crystal	system	method	remark	result
thermal MoSi$_{2}$ ALD on the Si termination of hexagonal MoSi$_{2}$(10$\bar{1}$1) with MoO$_{2}$Cl$_{2}$ in the first half-cycle and SiH$_{3}$Cl in the second	doses: 10 Pa for 2 s then 100 Pa for 10 s, with 5 s purges	a mean-field microkinetic model on optB88-vdW//rev-vdW-DF2 (worse than guessing on published processes)	this model missed its lab check; some by-products' volatility is assumed; saturation is unsure, as dense layers rebuild the surface; no growth of MoSi2, with solid SiO2 favoured; that may be false, as this functional puts deposition too far uphill	net Si growth per cycle at 100 °C 0.0051 atoms/nm²
thermal ALD of TiSi2 on Si/Ti-terminated C54-TiSi2(131) (axes a < b < c) from Ti(N(CH3)2)2Cl2, then SiH3Cl	doses: 10 Pa for 2 s then 100 Pa for 10 s, with 5 s purges	a mean-field microkinetic model on rev-vdW-DF2 (worse than guessing on published processes)	this model missed its lab check; growth from the precursor alone may be false; the model has no sink for the precursor's carbon, so any that stays limits growth; saturation is unsure, as dense layers rebuild the surface; no growth of TiSi2, with solid SiC favoured; that may be false, as this functional puts deposition too far uphill; not yet steady	net Si growth per cycle at 400 °C 0.080 atoms/nm²; net Ti growth per cycle at 400 °C 0.040 atoms/nm²